Compound  Method  Remark  Electron Schottky barrier [eV]  Hole Schottky barrier [eV]
La2Sb/Si(110) Schottky contact  r2SCAN with HSE06 band edges  this method failed its lab check  0.43  0.69